Task: estimate the rev-vdW-DF2 result for substitutional Ag at a lattice site 2.2 Å below the stepped Rh(211) surface.
Answer: height of Ag above the clean surface's top atoms -2.26 Å, displacement of Ag from the lattice site 0.03 Å, distance from Ag to the nearest Rh 2.67 Å, Bader charge of Ag 0.05 e and largest displacement of a host atom 0.06 Å

Q: What does rev-vdW-DF2 give for substitutional Ag at the Si site 0.6 Å below the Co/Si-terminated CoSi(100) surface (Ag relaxes off the site)?
A: The height of Ag above the clean surface's top atoms is 0.79 Å, the displacement of Ag from the lattice site is 1.44 Å, the distance from Ag to the nearest Co is 2.47 Å, the distance from Ag to the nearest Si is 2.68 Å, the Bader charge of Ag is -0.07 e and the largest displacement of a host atom is 0.13 Å.

Task: estimate the rev-vdW-DF2 result for Ag in place of one Ru atom 0.2 Å below the Ru/Si-terminated CsCl-type RuSi(110) surface.
Answer: height of Ag above the clean surface's top atoms 0.30 Å, displacement of Ag from the lattice site 0.47 Å, distance from Ag to the nearest Si 2.65 Å, distance from Ag to the nearest Ru 2.97 Å, Bader charge of Ag -0.09 e and largest displacement of a host atom 0.18 Å

Task: estimate the rev-vdW-DF2 result for substitutional Ag at the Ta site 4.2 Å below the Si-terminated TaSi2(10-12) surface.
Answer: height of Ag above the clean surface's top atoms -4.14 Å, displacement of Ag from the lattice site 0.05 Å, distance from Ag to the nearest Si 2.67 Å, distance from Ag to the nearest Ta 3.20 Å, Bader charge of Ag -0.24 e and largest displacement of a host atom 0.22 Å

Task: estimate the rev-vdW-DF2 result for substitutional Ag at the Mo site 4.1 Å below the Si-terminated Mo3Si(110) surface.
Answer: height of Ag above the clean surface's top atoms -4.08 Å, displacement of Ag from the lattice site 0.08 Å, distance from Ag to the nearest Mo 2.57 Å, distance from Ag to the nearest Si 2.71 Å, Bader charge of Ag -0.38 e and largest displacement of a host atom 0.16 Å